According to rev-vdW-DF2, a (11-20) film of Ca2N (about 7 Å thick, with Sr for the outermost Ca) (remark: doubtful: the pseudopotential, basis or grid may have caused an error) has a vacuum work function of 2.07 eV. According to rev-vdW-DF2, the neutral gold vacancy (V$_{\mathrm{Au}}$) in AuAgS$_2$ [P2$_1$/c] (vs. pure elements, 32 atoms/cell) (remark: doubtful: it includes the strain energy of another functional's geometry) has a formation enthalpy of 2.00 eV. At the HSE06+D3(BJ) level, a freestanding sheet of 2H-niobium(IV) telluride (1L) shows a vacuum work function of 5.19 eV. According to r2SCAN meta-GGA, the neutral palladium vacancy (V$_{\mathrm{Pd}}$) (site 3 of 5) in Pd$_{12}$Sc$_3$Mg [P4/mmm] (vs. pure elements, 32 atoms/cell) has a formation enthalpy of 1.73 eV. According to OFR2, Hf2ZrNbN4 [P4/mmm] has a N(E) within ~0.4 eV of E$_F$ of 0.394 states/eV per atom. According to HSE06 hybrid DFT, Hf3Zr5N8 [R-3m] has a N(E) within ~0.4 eV of E$_F$ of 0.278 states/eV per atom. According to AM05, iridium replacing lead (Ir$_{\mathrm{Pb}}$) in tetragonal lead titanium oxide [P4mm] (1 of 8 replaced) (remark: doubtful: it includes the strain energy of another functional's geometry) has a ΔE$_{sub}$ of 4.00 eV. According to MACE-MPA-0 (machine-learned potential), a neutral interstitial nitrogen atom (N$_{\mathrm{i}}$) in Sn$_2$AlMgSr [I-4m2] (vs. pure elements, 45 atoms/cell) has a formation enthalpy of -0.35 eV. According to TASK, BiSBr [P21/m] has an electron effective mass m* of 0.45 m0. At the r2SCAN meta-GGA level, the (11-20) ordered InP$_{0.25}$As$_{0.25}$Sb$_{0.5}$ surface [P3m1] (8.8 Å thick film) shows a computed E$_{gap}$ of 1.30 eV. At the r2SCAN+SOC level, As substituting for Te in Cu2CdGeSe2Te2 [Fmm2] (1 in 8) (remark: doubtful: it includes the strain energy of another functional's geometry) shows a ΔE$_{sub}$ of 0.56 eV. According to HSE06 hybrid DFT, the (001) V$_4$MgS$_8$ surface [F-43m] (14.6 Å thick film) (remark: doubtful: it includes the strain energy of another functional's geometry) has an E$_{surf}$ of 0.23 J/m2. At the r2SCAN meta-GGA level, the (110) InPdMg$_3$ surface [C2/m] (8.3 Å thick film) (remark: doubtful) shows a N(E) within ~0.2 eV of E$_F$ of 0.307 states/eV per atom. At the GGA-PBEsol level, ruthenium replacing iron (Ru$_{\mathrm{Fe}}$) in NiPdFe$_2$ [I4/mmm] (1 of 16 replaced) shows a lattice constant a of 3.618 Å, a c of 7.390 Å, an average distance from the dopant site to its 12 nearest neighbors of 2.589 Å and a volume change per atom of 0.690 %. At the r2SCAN meta-GGA level, the (110) CuCo$_5$Ti$_4$ surface [P4/mmm] (8.4 Å thick film) shows a N(E) within ~0.2 eV of E$_F$ of 0.696 states/eV per atom. According to HSE06 hybrid DFT, W$_2$Cr$_3$VMn$_2$O$_{16}$ [Imm2] (remark: not the ground state) has a highest spin magnetic moment among all atomic sites of 3.790 Bohr magnetons. At the vdW-DF3-opt2 level, a neutral niobium-on-titanium antisite defect (Nb$_{\mathrm{Ti}}$) (site 1 of 3) in Ti$_3$NbO$_8$ [Pmm2] (24-atom supercell) shows a N(E) within ~0.4 eV of E$_F$ of 0.546 states/eV per atom. According to PET-OMat-S (machine-learned potential), the (100) surface of SmTiGe [I4/mmm] (6.0 Å film) has an E$_{surf}$ of 1.27 J/m2. According to GGA-PBEsol, the (110) surface of MgLaYAl [F-43m] (5.3 Å film) has a N(E) within ~0.2 eV of E$_F$ of 1.425 states/eV per atom. At the v2-sregTM level, the (101) surface of MoCr8 [I4/mmm] (5.4 Å film) shows a vacuum work function of 4.22 eV. According to DFT-LDA, the (100) surface of Cr2As [P4/nmm] (10.5 Å film) (remark: doubtful) has a N(E) within ~0.2 eV of E$_F$ of 0.978 states/eV per atom, a DOS spin polarization near E$_F$ of -2.21 % and a highest spin magnetic moment among all atomic sites of 2.926 Bohr magnetons. According to r2SCAN meta-GGA, a neutral interstitial hydrogen atom (H$_{\mathrm{i}}$) in Pd$_2$Nb$_5$ [I4/mmm] (35-atom supercell) has a largest host-atom relaxation distance of 0.068 Å. At the GGA-PBEsol level, ordered ZrIn$_{0.5}$Al$_{0.5}$ [P4/mmm] shows a volume per atom of 20.0 Å^3/atom. According to r2SCAN meta-GGA, the (100) surface of GaAlNAs [Pmn21] (6.9 Å film) has an electron affinity (EA) of 3.65 eV.